DFT results

bare θ-TaN(0001), ending in Ta, ordered monolayer of the phosphonic acid C8H19O3P (R-PO(OH)2 → RPO3H* + ½ H2, R = octyl), 4.48 molecules per nm², 1 per cell by rev-vdW-DF2 (remark: this kind of calculation missed its lab check) => monolayer thickness (top atom of the uncoated surface to top atom of the molecules, excluding H) 11.2 Å
clean (001) surface of monoclinic WO3, ordered monolayer of the carboxylic acid C7HF5O2 (R-COOH → RCOO* + H*, R = pentafluorophenyl, H* on a surface anion), 3.69 molecules per nm², 2 per cell by rev-vdW-DF2 (remark: this kind of calculation missed its lab check; protons moved, so the layer isn't quite the equation's product) => monolayer thickness (top atom of the uncoated surface to top atom of the molecules, excluding H) 6.0 Å
bare (0001)-oriented cobalt surface, ordered monolayer of the thiol C12H26S (R-SH → RS* + ½ H2, R = dodecyl), 5.44 molecules per nm², 2 per cell by rev-vdW-DF2 (remark: this kind of calculation missed its lab check) => monolayer thickness (top atom of the uncoated surface to top atom of the molecules, excluding H) 16.1 Å
clean (-111) surface of monoclinic HfO2, ordered monolayer of the carboxylic acid C7H5F9O2 (R-COOH → RCOO* + H*, R = 1H,1H,2H,2H-perfluorohexyl, H* on a surface anion), 3.44 molecules per nm², 3 per cell by rev-vdW-DF2 (remark: this kind of calculation missed its lab check) => monolayer thickness (top atom of the uncoated surface to top atom of the molecules, excluding H) 8.6 Å
bare RuAl(110), ordered monolayer of the alkyne C12H5F17 (R-C≡CH → RCC* + ½ H2, R = 1H,1H,2H,2H-perfluorodecyl), 3.19 molecules per nm², 2 per cell by rev-vdW-DF2 (remark: this kind of calculation missed its lab check; r2SCAN+rVV10's magnetism here may be an artefact) => monolayer thickness (top atom of the uncoated surface to top atom of the molecules, excluding H) 13.2 Å
bare GaN(10-10), ordered monolayer of the thiol C6H5F9S (R-SH → RS* + H*, R = 1H,1H,2H,2H-perfluorohexyl, H* on a surface anion), 2.43 molecules per nm², 2 per cell by rev-vdW-DF2 (remark: this kind of calculation missed its lab check) => monolayer thickness (top atom of the uncoated surface to top atom of the molecules, excluding H) 7.3 Å
bare wurtzite ZnO(10-10), ordered monolayer of the carboxylic acid C7H5F9O2 (R-COOH → RCOO* + H*, R = 1H,1H,2H,2H-perfluorohexyl, H* on a surface anion), 2.98 molecules per nm², 1 per cell by rev-vdW-DF2 (remark: this kind of calculation missed its lab check) => monolayer thickness (top atom of the uncoated surface to top atom of the molecules, excluding H) 8.3 Å
bare β-Mo2N(001), ordered monolayer of the amine C6H7N (R-NH2 → RNH2*, R = phenyl), 3.69 molecules per nm², 2 per cell by rev-vdW-DF2 (remark: this kind of calculation missed its lab check; r2SCAN+rVV10's magnetism here may be an artefact; a ring has leant over, and binds through its carbons) => monolayer thickness (top atom of the uncoated surface to top atom of the molecules, excluding H) 3.9 Å